First-principles data

Calculations on Ni2RhPt in P4/mmm with r2SCAN yield an average net Bader charge per Ni atom of 0.31 e, an average net Bader charge per Rh atom of -0.20 e and an average net Bader charge per Pt atom of -0.42 e.

Calculations on YAgF4 in Cmmm with r2SCAN yield an average net Bader charge per Ag atom of 0.81 e, an average net Bader charge per Y atom of 2.40 e and an average net Bader charge per F atom of -0.80 e.